Calculated properties

Formula; System; Functional; Remark; Total energy minus the combined energy of 0.25 SrTiO3 and 0.75 BaZrO3, each in the perovskite structure [meV per formula unit]
(Ba, Zr) co-substituted perovskite SrTiO3 (6 Ba on Sr sites and 6 Zr on Ti sites per 8 formula units); one quasi-random structure, cell and atomic positions fully optimized; PBEsol; not checked against measurements; 98.6